Simulation summary

nitrogen on the oxygen site near the interface of a-Al$_{2}$O$_{3}$ on a-InGaZnO$_{4}$ (distance to interface 2 = 2.7 Å, in a-InGaZnO$_{4}$, nearest neighbors 1 × Ga, 2 × In, 1 × Zn) was studied in TASK (remark: one site in one model; a metastable level in HSE06; a nearby site is lower; a lower state of another sort isn't counted; includes a wider rearrangement of the stack; an unsure charge correction; the same calculation in HSE06 missed its lab check), where its transition level above valence band of amorphous InGaZnO4 (+3/+2) equals 1.13 eV.
complex of one oxygen vacancy and 2 hydrogen atoms near the a-HfO$_{2}$/a-InGaZnO$_{4}$ interface (within non-crystalline InGaZnO$_{4}$, 2.0 Å from interface no. 2) was studied in TASK (remark: one site in one model; the glass itself may hold the carrier; the passivant doesn't stay bonded at the defect; the same calculation in HSE06 missed its lab check), where its transition level above valence band of amorphous InGaZnO4 (+4/+2) equals 1.84 eV.
interstitial O near the interface of amorphous SiO2 on amorphous InGaZnO4 (model 2) (1.1 Å into the amorphous SiO2 from interface 2, bonded to 1 In + 1 O at charge +1, bonded to 3 In at charge -2) was studied in DFT-HSE06 (remark: one site in one model; a metastable level; the glass itself may hold the carrier; includes a wider rearrangement of the stack; the defect moves or rebonds away from this site; not converged with the cell's size; this method missed its lab check), where its transition level above valence band of amorphous InGaZnO4 (0/-1) equals 2.37 eV, its transition level below conduction band of amorphous InGaZnO4 (0/-1) equals 0.25 eV, its transition level above valence band of amorphous SiO2 (0/-1) equals 3.11 eV, its transition level below conduction band of amorphous SiO2 (0/-1) equals 4.37 eV, its transition level above valence band of amorphous InGaZnO4 (-1/-2) equals 0.96 eV and its transition level below conduction band of amorphous InGaZnO4 (-1/-2) equals 1.66 eV.